Computed values

La2AsN [P4/mmm] | RPBE | E_mix (ref. LaN and LaAs, both Fm3̄m): 368.7 meV per atom